Simulation summary

| compound | space group | case | functional | remark | result |
|---|---|---|---|---|---|
| two-atom system of uncharged Cl and Ag in free space | - | lowest electronic state found, relative to the separated-atom limit | scalar-relativistic LDA | not checked against measurements | two-body interaction energy at 0.6 Å separation 831.9 eV; two-body interaction energy at 0.7 Å separation 501.1 eV; two-body interaction energy at 0.8 Å separation 294.8 eV; two-body interaction energy at 0.9 Å separation 175.6 eV; two-body interaction energy at 1 Å separation 107.3 eV; two-body interaction energy at 1.1 Å separation 66.93 eV |
| HfSiO4 (hafnium orthosilicate) | I4_1/amd, No. 141 | V(Si) center, charge +1, spin 3/2, about Cs symmetry, nucleus: O with 1 Si at 1.78 Å and 2 Hf at 2.20 to 2.29 Å, 4.59 Å from the atom with the most spin, mean of 2 alike | HSE06 | this charge is never the stable one; a lower, rearranged state exists; the state is in doubt; the ground state is unsure | integrated p spin density inside the atomic PAW sphere 0.400 electrons |
| monoclinic zirconium oxide | - | potassium diffusing interstitially, path: the lowest for long-range travel along one line, charge +1 | HSE06 | a rival form or path lies close; not checked against measurements | volume of migration, defined as +∂E_m/∂p 8.0 Å^3; slope of migration energy vs. tensile biaxial strain in the (001) plane -106 meV/%; change in migration barrier per unit tensile strain, uniaxial stress along [100] -68 meV/% |
| amorphous In-Ga-Zn-O (In:Ga:Zn = 1:1:2) | - | O atom (bonded to 4 Zn; 2.56 Å from the defect) at an O vacancy holding one H (charge +1; as H on metal; the missing O was bonded to 1 In, 1 Ga and 2 Zn; nearest metals Zn at 1.6 Å, In at 2.0 Å, Ga at 2.5 Å, Zn at 3.1 Å and Zn at 3.3 Å) | HSE06 on r²SCAN geometries | such values missed their lab check; a learned potential made the glass; includes a lasting rearrangement of the glass | ¹⁷O quadrupolar coupling constant C_Q -1.94 MHz |
| dried non-crystalline SiO2 with strained, surface-exposed Si and free OH at an areal density of 1.4 nm⁻² | - | surface Si atom (bonded to 4 O; 2.3 Å below the adsorbate-free surface's top heavy atom) beside intact adsorbed TaCl5, coverage 0.69 × 10¹⁴ cm⁻² | r²SCAN ΔSCF on r²SCAN+rVV10 geometries | its lab check passed, but had no case like this; one small patch, and a learned potential made the glass; the surface is metastable, as it has a lower form; at best metastable, as a reacted form is lower; a bond of the surface opens | silicon 2p3/2 ionisation energy referred to the adsorbate-free surface's vacuum level after calibration against a single measured line 109.52 eV; Si 2p3/2 binding energy shift relative to the substrate peak 0.71 eV; Si 2p3/2 CLS in the initial-state approximation, relative to the substrate peak 0.81 eV; ΔBE_final(Si 2p3/2) vs. substrate peak -0.10 eV |
| tetragonal P42/nmc phase of HfO2 with La (3.12% of cation sites) and Gd (3.12% of cation sites), charge-balanced by vacancies on 1.56% of the O sublattice | - | cell and ions relaxed to zero stress, single Hf30LaGdO63 SQS cell | HSE06 | not checked against measurements; the tetragonal cell is distorted, and is tetragonal only on average; 4f levels left out | calculated bandgap (counting any defect levels) 5.86 eV |
| zinc-blende InP | F-43m | vacancy of In next to a vacancy of P, charge -1, spin 1/2, about C3v symmetry, nucleus: In with 4 P at 2.56 to 2.58 Å, 4.01 Å from the atom with the most spin, mean of 6 alike | HSE06 | this charge is never the stable one; the isotropic part lacks core polarization | indium-115 isotropic HFC constant 37.7 MHz; anisotropic ¹¹⁵In hyperfine interaction constant b (A∥ = a + 2b) 2.35 MHz |
| wurtzite GaN with Y on 16.7% of the cation sites | - | (0001) film at -2% biaxial strain, one quasi-random Ga40Y8N48 cell | PBEsol | not checked against measurements | low-frequency dielectric constant for E ⊥ c, clamped cell 10.87; static dielectric constant parallel to c at constant strain, ε_∥^S 12.57 |